Ag2Pt3 (#166) by MVS => electronic density of states near the Fermi level (within about 0.2 eV) 0.706 states/eV per atom
Bi2Ti (100) surface (#70), 7.2 Å thick film by r2SCAN meta-GGA => surface energy per unit area 0.71 J/m^2
ZnRh2Ge (110) surface (#123), 4.2 Å thick film by HSE06 hybrid DFT (remark: doubtful: it includes the strain energy of another functional's geometry) => surface energy per unit area 1.51 J/m^2
CuRuNb (#107) by GGA-PBEsol => lowest optical phonon frequency at Γ (imaginary shown as negative) 170.1 cm⁻¹
Pd4Pt2Y2B (#139) by HISS => electronic density of states near the Fermi level (within about 0.4 eV) 0.284 states/eV per atom
AuSbS2 (100) surface (#2), 10.7 Å thick film by HSE12 => electron affinity χ 3.93 eV
BiZnTi, thin film exposing the (001) face, thickness ≈ 14 Å, indexed as {001} in the underlying tetragonal cell, Sn substituted for the outermost Bi by HSE06 hybrid DFT => electronic density of states near the Fermi level (within about 0.2 eV) 0.250 states/eV per atom
Ba2Pd4AuSn3 (P-4m2), neutral Au vacancy, 40-atom cell, from the pure elements by GGA-PBEsol (remark: doubtful: it relaxed to a cell whose proportions differ from the given one's by over 8%) => energy of formation 1.14 eV